First-principles data

## clean Ir(111), surface Ir atom (bonded to 12 Ir; 2.2 Å below the surface's top heavy atom; one of 16 alike)
r2SCAN on r2SCAN+rVV10 geometries results
ground-state Bader charge of Ir: 0.07 e
Q_Bader of Ir (final state, incl. core-hole charge): -0.11 e

## monoclinic HfO2 in P21/c, interstitial In, in the lowest form on its migration path
DFT (PBEsol) results
remark: a rival form or path lies close; not checked against measurements
lowest principal value of the defect elastic dipole, q = +1, Fermi energy at the valence-band maximum (expansion positive): 10.6 eV
P2 (principal elastic dipole components ordered P1 ≤ P2 ≤ P3, positive = expansive), q = +1, EF = E_VBM: 20.8 eV
elastic dipole tensor, max. principal value (q = +1, EF at VBM, > 0 for expansion): 26.8 eV

## clean Ru(0001), reaction Ru(EtCp)(NC4H4) → Ru(EtCp)* + NC4H4* (Ru(EtCp)(NC4H4) = (ethylcyclopentadienyl)(pyrrolyl)ruthenium) at a full inhibitor layer of aniline (bound by aniline → C6H6N* + ½ H2; 1.9 per nm²), less one molecule per cell,, surface cell area 1.57 nm²
optB88-vdW//r2SCAN+rVV10 results
remark: not checked against measurements
ETS − E(separated reactants): -2.54 eV
activation barrier relative to the adsorbed state: 0.72 eV
ΔETS, inhibited minus uninhibited surface, each at its best site: 0.60 eV
reaction energy with the products still adsorbed, referenced to the separated reactants: -2.71 eV

## acetylacetone (enol) adsorbed on diamond(100)-(2×1), with one H on each dimer atom, 0.99 intact molecules per nm²
r2SCAN+rVV10 results
slab deformation energy: 0.00 eV
distortion energy of the adsorbate, E_dist,ads: 0.00 eV
interaction energy between the deformed adsorbate and the deformed surface: -0.49 eV
nonlocal correlation contribution to the adsorption energy (dispersion): -0.37 eV